GGA-PBEsol predicts that CuPdPt2Sc4 (#166) has an energy of formation of -0.93 eV/atom.
HSE predicts that MnCo2Sn (Fm-3m) has a calculated band gap of 0.00 eV.
HISS gives FeLaC2 (#9) a net moment of 0.38 μB/atom.
MACE-MPA-0 (machine-learned potential) gives SnIn2P (#194) a volume of 25.4 Å³/atom.
HSE gives Ni3Mo (#47) a density of states within about 0.2 eV of the Fermi level of 0.530 states/eV per atom, a mean Fermi velocity of 5.040 10⁵ m/s, a shear modulus (Hill average) of 101.1 GPa, a Young's modulus (Hill average) of 266.3 GPa, an energy relative to the Pmmn structure of 94.13 meV/atom and a Poisson's ratio (Hill average) of 0.317.
SevenNet-0 (machine-learned potential) predicts that Cu3CaSi2 (#12) has a volume of 15.7 Å³/atom.
PBEsol+DMFT gives MoPtO4 (#13) a largest lasting moment of a d shell in the paramagnet of 0.275 μB, a largest instantaneous moment of a d shell of 1.655 μB and a mass enhancement of the quasiparticles of 1.203.
rSCAN gives Ti3Fe4Si (#229) (at 15 GPa) a density of states within about 0.2 eV of the Fermi level of 0.112 states/eV per atom.